| crystal | symmetry | case | functional | remark | Bader charge of the Pd atom (defect charge +6) [e] |
|---|---|---|---|---|---|
| ZrO2 | No. 137 | Pd_{Zr} defect | DFT-r2SCAN | this charge state isn't settled | 1.74 |